Simulation summary

one-shot HSE06 on r2SCAN+rVV10 orbitals and geometries gives a t-ZrO2 (100) slab in vacuum (P42/nmc, 8 cation layers) (indexed on a 3.6 × 3.6 × 5.2 Å cell, with 4 H2O taken up on each face per 37 Å² cell) (remark: the same calculation in r2SCAN+rVV10 missed its lab check; rough, as the bare film leaves this phase) an E_ads per H2O on the clean slab (negative if exothermic) of -0.891 eV. PBEsol on r2SCAN+rVV10 geometries gives an isolated slab with 8 metal-atom layers built from bulk ferroelectric Pca21 HfO2 in the (011) orientation (polar axis c, with 1 × (F⁻ added on the positive face and H⁺ added on the negative face) per 37 Å² cell) (remark: not checked against measurements; rough, as the bare film leaves this phase) a HF adsorption energy per pair of charges placed on the faces, relative to the clean slab (negative if exothermic) of -1.551 eV.